crystal	symmetry	case	theory	remark	lower end of the stable charge-state range [e]
Aurivillius-phase SrBi2Ta2O9	Cmc21	Ir on Ta's site	hybrid DFT (HSE06)	a further charge may be stable	-2
ZnMgO2	Pmc2_1	point defect F_i, chemically ordered alloy	hybrid DFT (HSE06)	a lower state may be missing; this method missed its lab check	-1